Formula, Space group, Case, Theory, Remark, Result, experiment
ZrRe2, P63/mmc, "(10-10) surface, 13.7 Å film", r2SCAN, -, average DOS within approximately ±0.2 eV of the Fermi level 0.755 states/eV per atom, -
MgCdSTe, #156, "(11-20)-oriented surface, film thickness 8.6 Å", SevenNet-0 (machine-learned potential), -, E_surf 0.2 J/m2, -
PbI2, -, ultrathin sheet, PBE, -, CBM depth below vacuum 3.8 eV, -
CaMnO3, #62, "(100)-oriented surface, film thickness 5.4 Å", MACE-MPA-0 (machine-learned potential), not the ground state, E_surf 0.9 J/m2, -
In4AlGaPAs5, #8, -, HSE06, -, theoretical band gap 1.0 eV, -
TiSi, -, "(100)-cut slab, ca. 13 Å thick, outermost silicon exchanged for aluminum", PBEsol, -, average nearest-neighbor distance 2.470 Å; geometric thickness (center to center of the outermost atoms) 11.51 Å; nearest-neighbour distance from a substitution site to the rest of the slab 2.446 Å, -
Mg2Zn6S6SeTe, #8, -, PBE0@PBE, -, theoretical band gap 2.3 eV, -
TiIrSi2, #31, -, PBE, -, a-axis lattice constant 3.945 Å; b 5.725 Å; unit-cell parameter c 5.055 Å; density ρ 8.618 g/cm³; average nearest-neighbor distance 2.519 Å; min. internuclear distance 2.472 Å, -
Ti2AlN, P63/mmc, "Ge substituting for Al, 1 in 8", r2SCAN, -, average DOS within approximately ±0.4 eV of the Fermi level 0.416 states/eV per atom, -
Hf3ZrSe6S2, -, ultrathin sheet, PBEsol, -, directionally averaged hole effective mass (harmonic mean) 0.181 mₑ, -
FePd, #166, "(11-20)-oriented surface, film thickness 4.0 Å", PBE, doubtful: it includes the strain energy of another functional's geometry, E_surf 1.8 J/m2, -
orthorhombic tridymite (SiO2), C2221, "(110) surface, 13.1 Å film", PET-OMat-S (machine-learned potential), -, E_surf 1.8 J/m2, SiO2 (phase not stated): mean surface energy = 0.287 J/m²